Calculated properties

* FeNi (P-6m2), (11-20) facet, 8.6 Å film: EAM (force field) γ_surf 1.83 J/m2
* naumannite (Ag2Se), substitutional Hg impurity at the Ag site (Hg_Ag) (10-fold site), 1 in 16: GGA-PBEsol computed E_gap (HOMO-LUMO) 0.000 eV
* alpha-Ta2C, (10-10) facet, 10.7 Å film: rev-vdW-DF2 (remark: doubtful: it includes the strain energy of another functional's geometry) γ_surf 4.03 J/m2
* Sn4Se5S3 (Cm), two-dimensional structure, 3 layers: PBE+D3(BJ) (remark: doubtful) electron effective mass 0.37 m0
* Nb2TiN3 (Cmcm), (010) facet, 15.3 Å film: r²SCAN workfunction 3.71 eV
* MoWS2Se2 (P-6m2), neutral Mo vacancy (V_Mo), 24-atom cell, from the pure elements: vdW-DF-cx (remark: doubtful: it includes the strain energy of another functional's geometry) energy of formation 6.76 eV
* Ni3Cu3Sb2 (P-4m2), Ge substituting for Sb (next to 8 Cu and 4 Ni), 1 in 8: GGA-PBEsol unit-cell edge length a 3.716 angstrom, c-axis length 7.510 angstrom, average distance from the dopant site to its 12 nearest neighbors 2.577 angstrom, ΔV/V (per-atom volumes) -1.570 %
* Pt2GeSi (Pm), substitutional Sb impurity at the Ge site (Sb_Ge) (site 3 of 4), 25% Sb: r²SCAN mean density of states in a window of roughly ±0.4 eV centred on E_F 0.279 states/eV per atom